Computed values

[PET-OMAD-S (machine-learned potential)] Cs1 Na1 Se4 Y2 [P-6m2] (remark: without LO-TO splitting): ω_max(Γ) = 232 cm^-1
[SevenNet-0 (machine-learned potential)] C15 NbCo2 (remark: without LO-TO splitting): ω_max(Γ) = 299 cm^-1
[GFN1-xTB (tight binding)] Ti3MoC4 [R-3m] (remark: without LO-TO splitting): ω_max(Γ) = 575 cm^-1
[PBEsol] Ca3 Co6 Lu2 Y1 [Cmmm] (remark: without LO-TO splitting): ω_max(Γ) = 229 cm^-1
[r2SCAN] Al2 As1 In2 N1 Sb2 [Fmm2] (remark: without LO-TO splitting): ω_max(Γ) = 616 cm^-1
[MACE-MPA-0 (machine-learned potential)] Ge1 Si3 Ta2 [C2] (remark: without LO-TO splitting): ω_max(Γ) = 331 cm^-1
[rVV10] Hg1 O1 [P3_221], uniaxial strain ε = +0.8% along [0001] (remark: without LO-TO splitting): ω_max(Γ) = 529 cm^-1
[r2SCAN] LaGaSe2 [P21] (remark: without LO-TO splitting): ω_max(Γ) = 225 cm^-1
[PBEsol] Ir1 Pt1 Ru1 Ti1 [Pmmm] (remark: without LO-TO splitting): ω_max(Γ) = 221 cm^-1
[HSE06] BaPtSi3 [I4mm] (remark: without LO-TO splitting): ω_max(Γ) = 350 cm^-1
[PBEsol] Sr2Sc2O5 [P4/mmm] (remark: without LO-TO splitting): ω_max(Γ) = 773 cm^-1
[MACE-MPA-0+D3(BJ) (machine-learned potential)] As3 Be4 K1 [P4/mmm] (remark: without LO-TO splitting): ω_max(Γ) = 540 cm^-1